DFT (r2SCAN) predicts that a (001) slab of SrScHf₂N₄ (C2/m) has a work function of 2.43 eV. DFT (r2SCAN) predicts that TeO₂ (tellurium dioxide) (Ia3̄) has a density of 5.52 g/cm³ and a cohesive energy of 3.64 eV/atom. When TeO2 (P41212) is measured, the cohesive energy is 241.8 kcal/mol. When TeO2 (paratellurite, P41212) is measured, the density is 5.9 g/cm³ (single crystal, 293 K). r2SCAN+rVV10 gives a (010) slab of AgZnGaTe₃ (Cm) a semilocal electron affinity of 4.34 eV and a semilocal ionisation energy of 4.85 eV. DFT-LDA predicts that Ba2LuNbO6 (Fm-3m) has a volume of 14.1 Å³/atom. DFT (r2SCAN) predicts that Ti₂Fe₃Co₈Si₃ (P4/mmm) has a bulk modulus of 211 GPa. hybrid DFT (HSE06) gives Sb₄B₃N₃ (P321) a calculated least direct gap of 0.73 eV and a calculated band gap with spin-orbit coupling of 0.55 eV. DFT (r2SCAN) predicts that IrPt₇Si₂ (Pmm2) has a density of 17.45 g/cm³, an energy above competing phases of 89 meV/atom, a cohesive energy of 6.00 eV/atom and a states at Fermi level of 0.56 per eV per atom. DFT (r2SCAN) gives K₃Bi₂SbSe₆ (C2/m) an electronic permittivity by r2SCAN of 8.53. DFT (r2SCAN) predicts that Sn₂Te₃ (R3̄m) has a bulk modulus of 24 GPa. r2SCAN+U gives Ca₇Cu₈NiO₁₆ (Amm2) a largest atomic moment of 1.68 μB, a magnetisation of 0.00 T and a lead of parallel spins over the best other order of -5 meV per magnetic atom. DFT (r2SCAN) predicts that a (110) slab of LaFe₉Si₄ (I4/mcm) has a surface energy of 1.90 J/m2. r2SCANh gives RaCa₇W₇MoO₃₂ (P1) a magnetic moment of 0.00 μB/atom.